DFT results

r²SCAN+rVV10 predicts that TiO2 (anatase, 12 f.u.) with 4 of the Ti sites occupied by Al and 2 of the O sites vacant (one quasi-random cell, stress-free, space group P1, the ideal anatase cell's axes a ≤ b) (remark: not checked against measurements) has a cell length a of 3.476 Å, a b-axis length of 3.796 Å, a length of lattice vector c of 10.014 Å, a formula-unit volume of 32.76 Å³ and a maximum angular distortion of the unit cell from 90° of 7.3 degrees. HSE06 ΔSCF on r²SCAN+rVV10 geometries predicts that an O atom (bonded to Mo, and to Ga of the surface; one of 2 alike) of intact adsorbed MoO2Cl2 on bare GaAs(110) (coverage 0.74 per nm²) (remark: its lab check passed, but had no case like this; less sure, as electrons probably drifted into a level that the hole pulls down) has an E_B(O 1s) (adsorbate-free surface E_vac = 0, calibrated to one experimental line) of 536.12 eV. ωB97M-V//ωB97X-D3(BJ) gives gaseous WHF2 (name: difluorohydridotungsten) (remark: a ground state's spin is unsure) a ground-state multiplicity of 4. rev-vdW-DF2 predicts that the band of the symmetric P-H stretch of PH2 bonded to Si (one mode per cell) at the reacting site after the step PH3(g) → PH2* + H* (at an adatom and the nearest rest atom (bare Si and bare Si)) on clean Si(111)-2×2 with adatoms (1.5 nm² cell) (remark: not checked against measurements; the product may have lower forms) has a surface-normal component of the infrared intensity per cell of 3.7 km/mol. ωB97M-V//ωB97X-D3(BJ) predicts that the gas-phase dissociation Ga(OEt)⁺ → Ga + OEt⁺ (rearranged) (remark: not checked against measurements) has a 0 K dissociation energy of 1.47 eV. rev-vdW-DF2 gives N on S's site beside N on S's site in the same plane in free-standing monolayer 2H-WS2 (remark: not checked against measurements) a formation energy in the neutral charge state with gas-phase N2 and α-S as references of 2.95 eV. HSE06 ΔSCF on r²SCAN+rVV10 geometries predicts that a surface O atom (bonded to Hf, and to Si of the adsorbate; accepting an H bond from O; level with the adsorbate-free surface's top heavy atom) beside the adsorbed product of the step O-H* + Si(nPr)(OMe)3 → O-Si(nPr)(OMe)2* + MeOH on hydroxylated monoclinic HfO2(-111), with 2.3 terminal OH and 2.3 bridging OH per nm² (coverage 0.76 per nm²) (remark: its lab check passed, but had no case like this; the product may have lower forms) has an E_B(O 1s) (adsorbate-free surface E_vac = 0, calibrated to one experimental line) of 535.07 eV and an E_B(O 1s) − E_B(substrate O 1s) of -0.13 eV. r²SCAN+rVV10//rev-vdW-DF2 gives CH3CH2CH on the (0001) surface of ruthenium (remark: the same calculation in rev-vdW-DF2 missed its lab check) a formation energy relative to CH4(g) and H2(g) of 1.53 eV. HSE06 (partly with r²SCAN force constants) + T-matrix and Boltzmann transport predicts that K on Al's site in α-Al2O3 (R-3c) (charge -2, K relaxed off the site, no free-carrier scattering, 1e20 defects/cm³, 300 K, relaxation-time approximation) (remark: the same calculation in r2SCAN missed its lab check on dopants that give free carriers; the defect's scattering is probably a little low) has an upper cutoff frequency for 50% of the cumulative phonon thermal conductivity of 3.9 THz and a phonon mean free path at 50% cumulative thermal conductivity of 55 nm. r²SCAN on r²SCAN+rVV10 geometries predicts that the 180° domain wall on (21-30) in wurtzite Zn0.833Mg0.167O (an IDB* with a kink every 2½ cells, whose step moves those kinks, one random arrangement of 216 sites) (remark: not checked against measurements) has a domain wall energy per unit area of 182 mJ/m². harmonic transition-state theory on r²SCAN+rVV10//rev-vdW-DF2 gives the reaction SiHF2* → SiF2* + H* on Mo(321) (remark: the same calculation in rev-vdW-DF2 missed its lab check on barriers) a log10 of the forward rate constant in s⁻¹ at 200 °C of 12.1, a log10 of the forward rate constant in s⁻¹ at 300 °C of 12.3, a log10 of the forward rate constant in s⁻¹ at 400 °C of 12.5 and a log10 of the site-normalized backward rate constant in s⁻¹ at unit coverages, 300 °C of 9.3. r²SCAN+rVV10 gives polar orthorhombic (Pca21) Hf0.5Zr0.5O2 with In on 3.12% of the cation sites and Ta on 3.12% of the cation sites (stress-free, one quasi-random Hf15Zr15InTaO64 cell) an average Born effective charge of In of 3.70 e, an average Born effective charge of Hf of 5.25 e, an average Born effective charge of Zr of 5.33 e, an average Born effective charge of Ta of 6.25 e and an average Born effective charge of O of -2.64 e. transition-state theory with Eckart tunneling on PBE0-D3(BJ)//ωB97X-D3(BJ) predicts that the gas-phase silylation SiH2I2 + Si2H6 → SiH3SiH2I + SiH3I (remark: not checked against measurements) has a log10 of the high-pressure-limit rate constant (cm³ molecule⁻¹ s⁻¹) at 100 °C of -41.7, a log10 of the high-pressure-limit rate constant (cm³ molecule⁻¹ s⁻¹) at 200 °C of -35.9, a log10 of the high-pressure-limit rate constant (cm³ molecule⁻¹ s⁻¹) at 300 °C of -32.1 and a log10 of the high-pressure-limit rate constant (cm³ molecule⁻¹ s⁻¹) at 400 °C of -29.4. DFT-r2SCAN predicts that Si incorporated on the N sublattice (Si_N) in wurtzite gallium nitride (net spin 1 μB at charge +2 and 2 μB at charge +1, in a metastable form at charge +2) (remark: one charge is never the lowest (negative U); the same atoms are lower as another defect; such values missed their lab check) has a Franck–Condon shift d_FC in charge state +2, from the geometry of charge state +1 of 0.35 eV, a mean number of phonons emitted (Huang–Rhys factor) on relaxing in charge state +2 from the charge +1 geometry of 8.7, an effective phonon energy at charge +2, +2/+1 configuration coordinate of 29 meV, a Franck–Condon shift d_FC in charge state +1, from the geometry of charge state +2 of 0.43 eV, a mean number of phonons emitted (Huang–Rhys factor) on relaxing in charge state +1 from the charge +2 geometry of 9.6 and an effective phonon energy at charge +1, +2/+1 configuration coordinate of 36 meV. DFT-r2SCAN gives interstitial Ge in zinc-blende SiGe (F-43m) (an ordered alloy, net spin 0 μB at charge +2 and 1 μB at charge +1) (remark: one charge is never the lowest (negative U); such energies were too low in their lab check) a vertical emission energy for radiative electron capture at charge state +2 of 0.20 eV, a vertical photoionisation energy for electron release from charge state +1 of 0.30 eV, a vertical emission energy for radiative hole capture at charge state +1 of 0.47 eV and a Franck-Condon photoionization energy for hole release from charge +2 of 0.57 eV. DFT-HSE06 gives the oxygen vacancy after H addition in the near-interface region of Al2O3 (amorphous) on In2O3(001) (bixbyite) (4.7 Å into the bixbyite In2O3 from interface 1) (remark: one site in one model; not checked against measurements) a binding energy (positive if bound) relative to interstitial H 7.3 Å into the bixbyite In2O3 (Fermi level at the CBM of bixbyite In2O3) of 0.42 eV. LAK on r²SCAN geometries gives an O atom (of a hydroxyl; neighbours In at 2.24 Å (which has 6 O), In at 2.26 Å (6 O), In at 2.28 Å (3 O); H at 1.005 Å; 1.0 Å from the defect) at interstitial H (charge -1; as a hydroxyl; nearest metals In at 2.6 Å, Zn at 2.7 Å, In at 2.8 Å, Zn at 2.8 Å and Zn at 2.9 Å) in amorphous In-Zn mixed oxide with a molar In-to-Zn ratio of 1:2 (remark: such values missed their lab check; a learned potential made the glass; metals trap two of the electrons, and in HSE06 such forms are almost never as stable as charge +1; includes a lasting rearrangement of the glass) a ¹⁷O quadrupole coupling constant (C_Q) of -4.35 MHz and an EFG tensor asymmetry of 0.26. spin-polarized r²SCAN+rVV10 on geometries relaxed without spin gives a shorted MIM capacitor with a wurtzite Al0.75Sc0.25N(0001) dielectric and Cr(111) electrodes (8 cation planes thick, ordered alloy with zigzag chains of the rarer cation, bcc Cr strained to fit the film, abrupt single-domain model) (remark: the same calculation in r2SCAN+rVV10 missed its lab check; the electrode is strained by up to 7.1%; an electrode reconstructed; sensitive to spin; includes any change in the interface's bonding) a change in the interfacial barrier E_C − E_F on ferroelectric switching (P away from minus toward the electrode) of 0.02 eV. r²SCAN+rVV10 gives one Na atom on free-standing graphene with a single C vacancy, at 2% biaxial tension (remark: this method missed its lab check) an E_sheet + E_free atom − E_sheet+atom at the most stable site of 2.27 eV and an energy at the most stable site relative to bulk Na of -1.14 eV. DFT-PBEsol predicts that a lone copper adatom at an A step on Cu(111) whose edge has indium in every second site (remark: the adatom is metastable, as it's lower once it enters or rearranges the surface; the added element's arrangement is assumed) has a total-energy difference, adatom at the base of the step minus adatom on the terrace of -0.703 eV. ωB97M-V//ωB97X-D3(BJ) gives the gas-phase dissociative ionization e⁻ + ZnMe2(OMe2) → ZnMe2⁺ + Me2O + 2 e⁻ (remark: not checked against measurements) a thermochemical threshold at 0 K of 9.28 eV. B2GP-PLYP-D3(BJ)//ωB97X-D3(BJ) gives the gas-phase dissociative ionization e⁻ + SiBr(OMe) → SiBr + OCH3⁺ (rearranged) + 2 e⁻ (remark: not checked against measurements) a thermochemical threshold at 0 K of 11.92 eV. ωB97X-D3(BJ) gives the gas-phase ligand exchange RhCp(CO)2 + AlH3 → RhH(CO)2 + AlH2Cp an activation entropy at 298 K and 1 bar relative to the separated reactants on the singlet surface of -157.1 J/(mol K) and a zero-point vibrational energy contribution to the enthalpy of activation from separated reactants along the singlet path of 7.3 kJ mol⁻¹. LAK on r²SCAN geometries gives an O atom (bonded to 2 In, 1 Ga and 1 Zn; 3.08 Å from the defect) at an O vacancy (charge +2; the missing O was bonded to 1 Ga and 3 Zn; nearest metals Zn at 2.1 Å, Zn at 2.6 Å, Zn at 2.7 Å, Ga at 2.9 Å and In at 3.5 Å) in amorphous InGaZnO4 (a-InGaZnO4) (remark: such values missed their lab check; a learned potential made the glass) a ¹⁷O quadrupole coupling constant (C_Q) of -2.79 MHz. r²SCAN + T-matrix and Boltzmann transport gives Ba incorporated on the Si sublattice (Ba_Si) in 4H-silicon carbide (P63mc) (4H polytype, quasi-cubic (k) Si site, charge -2, no free-carrier scattering, 1e20 defects/cm³, averaged over directions) (remark: this method missed its lab check on dopants that give free carriers; the defect's scattering is probably a little low) a lattice thermal conductivity at 300 K with a boundary scattering length of 20 nm of 23.4 W/m·K, a lattice thermal conductivity at 300 K with a boundary scattering length of 100 nm of 47.1 W/m·K and a lattice thermal conductivity at 300 K with a boundary scattering length of 1000 nm of 71.2 W/m·K. PBEsol ΔSCF on r²SCAN+rVV10 geometries gives a C atom (in C2H6N; bonded to 3 H and N; one of 2 alike) of reacted ZrCp(NMe2)3 (split into C9H17N2Zr (on O) and C2H6N (on Si)) on amorphous SiO2 after drying, with 1.4 free OH/nm² and exposed, strained Si centers (coverage 0.69 per nm²) (remark: not checked against measurements; one small patch, and a learned potential made the glass; the surface is metastable, as it has a lower form; other products may be lower) a C 1s binding energy shift with respect to C bound to 3 H and one N in gas-phase CpZr(NMe2)3 of 0.27 eV. r²SCAN ΔSCF on r²SCAN+rVV10 geometries predicts that a surface Ti atom (bonded to 5 O, and to O of the adsorbate; 1.5 Å below the adsorbate-free surface's top heavy atom) beside the adsorbed product of the step O-TiCl3* + H2O → O-TiCl2(OH)* + HCl (earlier: TiCl4 binds at O-H and loses Cl as HCl) on surface-hydroxylated anatase TiO2(001) (4.7 OH_t/nm²) (coverage 0.78 per nm²) (remark: its lab check passed, but had no case like this; the real surface's full reconstruction is left out; its calibration, in a metal, may not carry over; the product may have lower forms; less sure for a transition metal in a compound) has an E_B(Ti 2p3/2) (adsorbate-free surface E_vac = 0, calibrated to one experimental line) of 463.57 eV. r²SCAN+rVV10//rev-vdW-DF2 gives Ni(acac) adsorbed on Al/Ni-terminated NiAl(110) precovered with 12.8 Al per nm² (0.94 nm² cell, acac: acetylacetonate) (remark: the same calculation in rev-vdW-DF2 missed its lab check on clean surfaces; an adsorbed state may be short-lived; it binds differently on the clean surface) an adsorption energy difference from the bare surface (positive if weaker) of -1.60 eV. r²SCAN + transition-state theory predicts that missing oxygen atom in amorphous In-Ga oxide with an In-to-Ga atomic ratio of 1:2 (mean over samples) (remark: a learned potential made the glass; not checked against measurements) has an activation energy of the defect diffusion coefficient, charge +2, 100–400 °C of 1.36 eV. r²SCAN+rVV10 predicts that a free-standing (110) film of 10 cation layers cut from zinc blende (F-43m) AlN (indexed on a 4.4 × 4.4 × 4.4 Å cell, 2×2 cell, with 3 HF taken up on each face per 54 Å² cell) (remark: not checked against measurements) has a surface stress f along the 6.17 Å cell axis (f > 0 for tension) of -1.40 N/m, a surface stress component perpendicular to the 6.17 Å axis (positive in tension) of -0.68 N/m and a magnitude of the surface shear stress along the 6.17 Å cell edge of 0.03 N/m. RPBE//rev-vdW-DF2 predicts that the reaction N2* → 2 N* on Rh(111) precovered with 9.9 O per nm² (1.01 nm² cell) (remark: the layer rearranges into a higher form than its reference, and a lower one may exist; the barrier may be too high, as the path starts above the reactants' lowest state; the search may have missed a lower arrangement of the layer) has an E_a,rev (from separately adsorbed products) of 1.43 eV. rev-vdW-DF2 predicts that adsorbed Ti(HN(CH3)2)(NH) on the nitrogen/titanium-terminated (100) surface of TiN has a d(Ti_ads–N_surf), shortest of 1.92 Å, a shortest bond from adsorbate Ti to surface Ti of 2.83 Å, a d(N_ads–Ti_surf), shortest of 2.08 Å, a max. Ti-N bond length (adsorbate) of 2.24 Å and a d_C–N of the adsorbed species of 1.48 Å.